Computed values

HSEsol predicts that La2CuFeO6 (space group R-3) has a ΔH_f of -2.47 eV per atom. r2SCAN predicts that L12 Fe3Ni has a ΔH_f of 0.02 eV per atom.